Simulation summary

Calculations on the band of the Hf-O stretch of OH bonded to Hf (the higher in wavenumber of 2 such; one mode per cell) at the reacting site after the step O-HfCl2(OH)* + H2O → O-HfCl(OH)2* + HCl (earlier: HfCl4 binds at O-H and loses Cl as HCl, then H2O replaces the grafted group's Cl with OH, releasing HCl) on α-cristobalite SiO2(101) with 4.9 single silanols per nm² (1.6 nm² cell) with r2SCAN+rVV10 (remark: the product may have lower forms) yield a mean length of the stretching bonds of 1.897 Å and a Cartesian force constant between the bond's two atoms (along the bond) of 26.9 eV/Å².
Calculations on the band of the O-H stretch of hydrogen-bonded OH bonded to In and Zn (mixed with the O-H stretch of hydrogen-bonded OH bonded to two Zn; one mode per cell) at the reacting site before the step O-H* + O-SiH2(NEt2)* → (O)2SiH2* + HNEt2 (earlier: SiH2(NEt2)2 binds at O-H and loses NEt2 as HNEt2) on amorphous InGaZnO₄ surface with 6.9 OH groups per nm² (1.2 nm² cell) with DFT-PBEsol (remark: one small patch, and a learned potential made the glass) yield a mean length of the stretching bonds of 0.987 Å.
Calculations on the band of the O-H stretch of OH bonded to Hf and Zr (one mode per cell) at the reacting site after the step O-H* + ZrCl4 → O-ZrCl3* + HCl on hydroxyl-terminated monoclinic HfO₂(-111) with 2.3 terminal and 2.3 bridged OH per nm² (1.3 nm² cell) with r2SCAN+rVV10 (remark: the product may have lower forms) yield a mean length of the stretching bonds of 0.963 Å and a Cartesian force constant between the bond's two atoms (along the bond) of 48.6 eV/Å².
With rev-vdW-DF2, we obtain for the band of the antisymmetric P-H stretch of PH2 bonded to Ge (one mode per cell) at the reacting site after the step PH3(g) → PH2* + H* (at the two atoms of one dimer (bare Ge and bare Ge)) on clean Ge(001)-2×1 (2.6 nm² cell) (remark: the product may have lower forms) a mean length of the stretching bonds of 1.437 Å.
With r2SCAN+rVV10, we obtain for the band of the antisymmetric C-H stretch of CH3 bonded to N (the lower in wavenumber of 2 such; 4 modes per cell) at the reacting site after the step Ti(NMe2)4 → Ti(NMe2)3* + NMe2* on Ru(0001) surface with a (2×2) overlayer of O in hcp hollows at 0.25 ML coverage (1.0 nm² cell) (remark: the product may have lower forms) a mean length of the stretching bonds of 1.102 Å and a Cartesian force constant between the bond's two atoms (along the bond) of 27.1 eV/Å².
Calculations on the band of the Si-N stretch of NH2 bonded to Si (2 modes per cell) at the reacting site after the step N-H* + Hf(NMe2)4 → N-Hf(NMe2)3* + HNMe2 on β-Si₃N₄(10-10) with 4.5 NH₂/nm² and 4.5 NH/nm² (1.3 nm² cell) with DFT-PBEsol (remark: the product may have lower forms) yield a mean length of the stretching bonds of 1.741 Å.
With rev-vdW-DF2, we obtain for the band of the Si-H stretch of SiH bonded to three Si (one mode per cell) at the reacting site after the step SnH4(g) → SnH3* + H* (at neighbouring atoms of two dimers in one row (bare Si and bare Ge)) on bare silicon (001) surface with a 2×1 reconstruction (2.4 nm² cell) (remark: the product may have lower forms) a mean length of the stretching bonds of 1.504 Å.